First-principles data

## ScTe2 [Immm]
SevenNet-l3i5 (machine-learned potential) results
volume: 28 Å³/atom

## MnPd2Ga [Fm-3m]
DFT-r2SCAN results
volume: 15 Å³/atom

## TiZrHfN3 [P2/m]
DFT-r2SCAN results
volume: 11 Å³/atom

## Nb3ZrSi2 [Fmm2], ε_biax = -1% in the (010) plane
DFT-r2SCAN results
volume: 17 Å³/atom